Simulation summary

According to SCAN0, ZnGa2Po2Te2 (C2) (remark: doubtful: it includes the strain energy of another functional's geometry) has a formation energy referenced to the Fmm2 phases of ZnGa2Po4 and ZnGa2Te4 of 0.836 meV per atom.